[ωB97X-D3(BJ)] protonolysis channel of the gas-phase RhF6 + HN(CH3)2 reaction leading to Rh(N(CH3)2)F5 + HF: H-F distance (new bond in the second product) = 0.93 Å, H-F Mayer bond order (new bond in the second product) = 0.97
[ωB97X-D3(BJ)] the transition state of the gas-phase addition MoO2Br2 + HF → MoO(OH)Br2F, singlet path: H-F distance (breaking bond) = 1.29 Å, H-F Mayer bond order (breaking bond) = 0.32, Mo-F distance (forming bond) = 2.19 Å, Mo-F Mayer bond order (forming bond) = 0.43, H-O distance (forming bond) = 1.13 Å, H-O Mayer bond order (forming bond) = 0.59